rev-vdW-DF2 gives the reaction Al(N(CH3)2)2(acac)* → Al(N(CH3)2)2* + acac* on Al/Ni-terminated NiAl(110) (acac: acetylacetonate) (remark: the saddle has no imaginary mode on a rigid slab; the barrier may be too low, as DFT didn't follow the whole path; the saddle is mainly another motion than the bond's breaking) a TS Al···O distance (bond cleavage) of 3.56 Å, a net Bader charge on the adsorbate in the activated complex of -0.68 e and an E_ZPE(TS) − E_ZPE(IS) of -0.07 eV.
DD-PBE0 gives N_O in amorphous In-Ga-Zn-O (In:Ga:Zn = 3:2:1) (on a threefold-coordinated O site with Ga (1.85, 1.88 Å) and In (2.20 Å) neighbors in the pristine host) (remark: a learned potential made the glass; not checked against measurements, and a related check on crystals missed; a single hole may be bound too weakly; one site in one model) an effective correlation energy U of 0.49 eV.
RPBE gives L12 Ni3Ge an a-axis lattice constant of 3.609 Å. Experimentally, it has a = 3.567 Å (Cu3Au type).
r2SCAN+rVV10 on rev-vdW-DF2 geometries gives an ordered monolayer of the thiol C12H26S (R-SH → RS* + ½ H2, R = dodecyl) on bare Ir(111) (5.24 molecules per nm², 1 per cell) (remark: not checked against measurements) a bare-substrate work function of 5.64 eV.